[r2SCAN+rVV10] hydroxylated (0001) surface of α-Al2O3 with a bridging OH density of 15.3 nm⁻², Cl atom (in Cl2Si; bonded to Si; accepting an H bond from O; Cl-Si 2.19 Å) of the adsorbed product of the step O-H* + O-SiCl3* → (O)2SiCl2* + HCl (earlier: SiCl4 binds at O-H and loses Cl as HCl), surface concentration Γ = 0.73 nm⁻² (remark: the product may have lower forms): H-to-acceptor distance in the hydrogen bond received from oxygen = 2.55 Å, height above the topmost non-hydrogen atom of the adsorbate-free surface = 2.5 Å